First-principles data

Q: What does PBE+D3(BJ) give for Janus SnSSe [P3m1]?
A: The volume is 24.0 A^3/atom.

Task: estimate the rVV10 result for tetragonal WHf5N6 [P4/mmm].
Answer: near-Fermi-level density of states (DOS, window half-width ≈ 0.4 eV) 0.371 states/eV per atom